First-principles data

## trigonal SrZn2AsSb(11-20) slab (P3m1, #156), slab thickness = 8.7 Å
DFT-PBE results
remark: doubtful: it includes the strain energy of another functional's geometry
surface energy: 0.48 J/m2

## tetragonal BaFe2PAs(100) slab (I4mm, #107), slab thickness = 7.7 Å
DFT-PBEsol results
remark: doubtful
surface energy: 1.60 J/m2

## C14 Laves phase TiFe2 (P63/mmc), (10-10) surface, 11.9 Å film
DFT (LDA) results
surface energy: 3.24 J/m2

## orthorhombic WCr2Si6 (tungsten chromium silicide) (C222, #21), (001)-oriented surface, slab thickness = 12.8 Å
DFT-PBE results
remark: doubtful: it includes the strain energy of another functional's geometry
surface energy: 1.83 J/m2